Simulation summary

According to r2SCAN+rVV10, In3TeI7 (space group P3m1) has a nearest-neighbour bond length d(In–Te) of 2.85 Å and a nearest-neighbour bond length d(In–I) of 2.94 Å.
According to r²SCAN, Ca3Pd8In (space group R3m) has an interband part of Im ε(ω) at a photon energy of 3 eV of 9.7 and an interband part of Im ε(ω) at a photon energy of 5 eV of 5.7.
At the r²SCAN level, Rh2IrZn5 (space group I4/mmm) shows a hyperbolic spectral bandwidth Δ(ħω) of 0.00 eV and a mean imaginary part of the interband dielectric function from 800 to 2500 nm of 42.
According to r²SCAN, CaRhAg (space group Imma) has a free-carrier plasma energy without interband screening of 3.80 eV, a minimum Drude plasma frequency over polarization directions of 3.11 eV, a lowest plasmon energy of 8.35 eV, a −ε_1/ε_2 at 633 nm of 0.18, a solar absorptance of an opaque sample of 39 % and a visible light transmission (VLT) through a 10 nm film of 26 %.
According to r²SCAN, Li2ZrTeO6 (space group R3) has an energy separation ΔE to the next valence band of 0.01 eV.
At the r²SCAN level, ZnP4O11 (space group P-1) shows an elastic constant C44 of 35.9 GPa, an elastic constant C55 of 33.4 GPa, an elastic constant C66 of 25.8 GPa, an elastic constant C14 of 1.6 GPa, an elastic constant C15 of 3.4 GPa and an elastic constant C16 of -4.0 GPa.
According to r²SCAN, CaNi2Zn9 (space group P6/mmm) has an unsigned quadrupole coupling constant (QCC) of Ni of 10.8 MHz and a highest ν_NQR(Ni) of 5.42 MHz.
At the r²SCAN level, LaIrP2 (space group R-3m) shows an absorption cross section per particle volume (C_abs/V) for a small sphere immersed in water, 400 to 700 nm of 10 μm²/μm³ and an absorption cross section per particle volume (C_abs/V) for a small sphere immersed in water, 700 to 1350 nm of 2.9 μm²/μm³.
According to r²SCAN, ScHfB4 (space group P6/mmm) (remark: metallic, and in good metals electrons carry most of the heat) has an electronic thermal conductivity from the Wiedemann–Franz law at room temperature of 98 W m-1 K-1, a bulk/shear modulus ratio of 0.97, a speed of sound (longitudinal) of 8.48 km/s, a shear-wave speed c_s of 5.59 km/s, a Debye velocity of 6.12 km/s, a Debye temperature θ_D of 847 K and a κ_min of 2.4 W m-1 K-1.
At the r²SCAN level, ThCu2In (space group P63/mmc) shows a free-carrier plasma energy without interband screening of 3.44 eV, a minimum Drude plasma frequency over polarization directions of 3.34 eV, a lowest plasmon energy of 13.34 eV, a −ε_1/ε_2 at 633 nm of 0.40, a solar absorptance of an opaque sample of 42 % and a visible light transmission (VLT) through a 10 nm film of 27 %.
At the r²SCAN level, InGaSn (space group Fmmm) shows a number of electrons in occupied 5s states per In atom of 1.3, a DOS-weighted average of E − E_F over occupied In 5s states of -4.47 eV, a number of electrons in occupied 5p states per In atom of 1.6, a DOS-weighted average of E − E_F over occupied In 5p states of -3.94 eV, a number of electrons in occupied 4s states per Ga atom of 1.3 and a DOS-weighted average of E − E_F over occupied Ga 4s states of -5.61 eV.
According to r2SCAN+rVV10, AgTaBr6 (space group C2/m) has a theoretical band gap of 1.02 eV.
At the r²SCAN level, LaFeRhGe2 (space group I-4m2) shows an average atomic basin volume of lanthanum from Bader analysis of 21.4 Å^3, an average atomic basin volume of iron from Bader analysis of 13.5 Å^3, an average atomic basin volume of rhodium from Bader analysis of 19.8 Å^3 and an average atomic basin volume of germanium from Bader analysis of 19.2 Å^3.
At the r²SCAN level, TbNi4Au (space group F-43m) shows a local magnetic moment on Tb excluding 4f moments of -0.06 μB and a local magnetic moment on Ni excluding 4f moments of 0.42 μB.
At the r²SCAN level, InGa6 (space group P4/nbm) shows a Re ε_r at 633 nm wavelength of -49 and an ε_2 at 633 nm of 35.
At the r²SCAN level, Li2CaCeS4 (space group P2/m) shows an electron DOS effective mass of 39 m_0, a N_c at room temperature of 6.1e+21 per cm³, an energy offset of the second conduction band from the first of 0.00 eV, an effective hole mass of 1.7 m_0, a density-of-states mass m_d* for holes of 4.8 m_0 and an effective density of states for holes at room temperature of 2.7e+20 per cm³.
At the r²SCAN level, Co2Ni3Cu (space group P-3m1) shows an average Bader charge of Co of 0.11 e, an average Bader charge of Ni of -0.07 e and an average Bader charge of Cu of -0.02 e.
At the r²SCAN level, Sc5MgCu4 (space group P4/mmm) shows a ρλ product along the least favorable axis of 17.8 ×10⁻¹⁶ Ω m².
At the r²SCAN level, Mg2NbRh3 (space group P-3m1) shows an absorption cross section per particle volume (C_abs/V) for a small sphere immersed in water, 400 to 700 nm of 11 μm²/μm³ and an absorption cross section per particle volume (C_abs/V) for a small sphere immersed in water, 700 to 1350 nm of 5.2 μm²/μm³.
At the r2SCAN+rVV10 level, CsNaSiS3 (space group P-1) shows a theoretical band gap of 3.50 eV.
According to r2SCAN shifted to the HSE06 gap, LiBaAgGeS4 (space group I-4) has an ordinary-ray index of refraction at a wavelength of 589 nm of 2.38 and a refractive index along the c axis at 589 nm of 2.29.
According to r2SCAN+rVV10, Li2HgGa2Cl6 (space group P-1) has an average Bader charge of Li of 0.91 e, an average Bader charge of Hg of -0.01 e, an average Bader charge of Ga of 1.16 e and an average Bader charge of Cl of -0.69 e.
According to HSE06, CsHPo (space group Amm2) has a theoretical band gap of 0.00 eV.
At the r²SCAN level, AgPdSe2 (space group R-3m) shows an average atomic basin volume of silver from Bader analysis of 18.9 Å^3, an average atomic basin volume of palladium from Bader analysis of 16.0 Å^3 and an average atomic basin volume of selenium from Bader analysis of 21.7 Å^3.